Ag6MgF8 [R-3, no. 148] by HSE06 → high-frequency dielectric constant 3.14, refraction index 1.77, linear birefringence 0.049, reflectance R (hν < Eg) 0.078, αel 20.2 Å³ per formula unit